According to DFT (r2SCAN), NaAg3HfS4 [Imm2] has a CBM effective mass of 0.39 m_e.

According to DFT-PBEsol, 4H-GeC (-1.5% uniaxial strain along [0001]) has a lowest zone-center optical phonon frequency (negative if imaginary) of 117.0 1/cm, an average electronic part of the relative permittivity of 7.940, a n_avg (long-wavelength limit, mean over directions) of 2.818 and an optical birefringence (extraordinary minus ordinary) of 0.001.